DFT results

Experimentally, AgCl (cubic, Fm-3m) has a formation enthalpy of -127 kJ/mol (298 K). When AgCl (Pm-3m) is calculated with r2SCAN+rVV10, the formation energy per atom is -0.57 eV atom⁻¹. We ran the Bethe-Salpeter equation (on r2SCAN's bands, from G0W0's gap) on CsAlAs2O7 (P21/c) (gap: G0W0) and found that its calculated first bright exciton energy (based on the G0W0 gap) is 6.23 eV. We ran r2SCAN on Au1 N1 O1 Th2 (I-4m2) and found that its formation energy per atom is -2.15 eV atom⁻¹. When MgGa3 (Pm-3m) is calculated with PBE, the volume is 18.8 A^3/atom. When SmLuO3 (P63cm) is calculated with r2SCAN, the rigidity modulus is 66.5 GPa and the elastic modulus is 173 GPa. When S1 Se1 Ta1 (P3m1) is calculated with r2SCAN+rVV10, for the best-conducting or the mean polarisation, the photon energy for an interband contribution of 1 to the imaginary permittivity (light polarized along the best-conducting direction or polarization-averaged) is 0.51 eV and the lowest plasmon energy for the most conductive or the average polarisation is 21.41 eV. When H1 Ni1 Ta2 (Cc) is calculated with r2SCAN, the volume is 12.1 A^3/atom. We ran r2SCAN on Al1 Mg1 Pt2 (P4/mmm) and found that its width of the hyperbolic energy window is 0.00 eV, its metric chroma (C*) is 4, its L* is 79, its colour coordinate a* is 4, its b* is 1 and its lowest principal plasma energy is 6.12 eV. In experiments on O2 Ti1 (phase not stated), the cohesive energy is 436 kcal/mol (298 K). In experiments on O2 Ti1 (rutile, P42/mnm), the density is 4260 kg/m³ (298 K). When O2 Ti1 (Fd-3m) is calculated with r2SCAN, the density is 1.83 g/cm3, the formation energy with respect to competing phases is 137 meV per atom and the cohesive energy (E_coh) is 6.64 eV atom⁻¹. When Li4 Mo1 O5 (I4) is calculated with HSE06, the calculated band gap is 4.41 eV. We ran r2SCAN+rVV10 on Mn4 S1 Se3 (Pm-3m) and found that its largest principal effective mass of holes is 0.56 m_0, its separation ΔE between the top valence band and the next lower band at the hole band edge is 0.03 eV, its smallest splitting between the lowest and next conduction bands near the conduction band minimum is 0.00 eV and its minimum VB1–VB2 splitting over states near the VBM is 0.00 eV. When Br4 Cs3 I1 Mg1 (I4/mcm) is calculated with r2SCAN, the volume is 42.7 A^3/atom. We ran r2SCAN+rVV10 on P4 Pd1 Pt1 (P2/m) and found that its formation energy per atom is -0.58 eV atom⁻¹. When K1 P2 Re1 (P6_3/mmc) is calculated with r2SCAN+rVV10, the magnetic moment is 0.00 μ_B/atom. We ran self-consistent phonons (a learned potential corrected by r2SCAN, on DFT's structure as the potential relaxed it when warm) on Cu2 In2 S6 Si1 (Cc) and found that its SCPH phonon free energy at 300 K using a machine-learned potential corrected to r2SCAN is -12.1 meV per atom, its SCPH volume V at T = 300 K with an interatomic potential corrected to the r2SCAN level is 21.03 A^3/atom, its vibrational anharmonicity σ at 300 K calculated by SCPH with an r2SCAN-corrected machine-learning force field is 0.28 and its σ^A (300 K, SCPH, r2SCAN-corrected MLIP, no zero-point motion) is 0.29. When P2 Sn1 Y1 (R-3m) is calculated with r2SCAN with the coupling to phonons, the γ (r2SCAN) is 7.30 mJ/(mol K²). When Pt1 Sm1 Sn1 (Pnma) is calculated with r2SCAN, the formation energy per atom is -1.16 eV atom⁻¹. When B4 Cr1 U1 (P6/mmm) is calculated with PBE, the volume is 9.2 A^3/atom. When C4 Ca1 Lu1 (C2/m) is calculated with r2SCAN, the lowest principal plasma energy is 2.62 eV, the total solar absorptance of a smooth, flat surface is 46 %, the plasmonic quality factor −ε1/ε2 at 633 nm is 1.43, the optical reflectance for 633 nm light is 70 % and the luminous transmittance in daylight (10 nm film) is 82 %. We ran PBEsol on orthorhombic HgO and found that its magnetic moment is 0.00 μ_B/atom. We ran phonons alone in PBEsol, at 300 K on Os1 Ta2 Tc2 Zr1 (Cmmm) and found that its electron MFP at 300 K is 38.9 nm. When Ag2 Sc1 (I4/mmm) is calculated with PBEsol, the formation energy per atom is -0.34 eV atom⁻¹. Experiment gives CsCl (Pm-3m) a static permittivity of 7.2 (infrared reflectivity oscillator fit). When alpha-CsCl (Pm-3m) is calculated with r2SCAN+rVV10, the εs is 6.7. We ran r2SCAN on Th2BeSiB2 (Imm2) and found that its density is 8.82 g/cm3, its cohesive energy (E_coh) is 5.94 eV atom⁻¹ and its Fermi-level density of states is 0.149 per eV per atom. We ran r2SCAN on Ba2 Hf1 O6 Ti1 (P4mm) and found that its magnetic moment is 0.00 μ_B/atom. We ran PBEsol, from the optical spectrum on Dy5 S8 Zr1 (Immm) (wavelength: 555, thickness: 200) and found that its Drude plasma frequency is 3.80 eV. We ran r2SCAN on Ba1 Pt1 Se2 (P4/mbm) (temperature: 300) and found that its lattice thermal conductivity along the most conductive direction at 300 K (BTE, r2SCAN) is 6.31 W/m-K, its lowest directional κL at 300 K (r2SCAN) is 1.79 W/m-K, its κph anisotropy (most conductive over least conductive direction) at T = 300 K in r2SCAN is 3.5, its isotropic average of the lattice thermal conductivity tensor at 300 K without isotopic disorder (phonon Boltzmann equation, r2SCAN meta-GGA) is 3.34 W/m-K, its mean phonon Γ/ω (r2SCAN, 300 K) is 1.8 % and its off-diagonal fraction κOD/κL at 300 K (BTE, r2SCAN) is 2 %. We ran r2SCAN on Hg2 Lu1 Na1 O4 (P2/c) and found that its density is 8.48 g/cm3, its formation energy with respect to competing phases is 9 meV per atom and its cohesive energy (E_coh) is 3.97 eV atom⁻¹. When B3 Be1 K1 N4 (Pmma) is calculated with r2SCAN, the formation energy per atom is -1.24 eV atom⁻¹. When Ag1 Na3 S2 (Ibam) is calculated with DD-r2SCANH with spin-orbit coupling, the DD-r2SCANH minimum direct gap minus fundamental gap is 0.30 eV. We ran PBEsol on Pt1 Tl1 (P6_3/mmc) and found that its resistivity ρ at 300 K is 6.6 μΩ-cm. When Li4Ba3Si2N6 (C2/m) is calculated with r2SCAN, averaged at 300 K, the direction-averaged hole mass is 1.41 m_0.